Formula	Space group	Functional	λ_dip (reflectance) [nm]	R at the reflectance dip [%]
As5Se8	F-43m	r2SCAN+rVV10	600	38